First-principles data

Calculations on monoclinic Ti3C2O [C2/m, monoclinic] with BEEF-vdW yield a calculated band gap of 0.00 eV.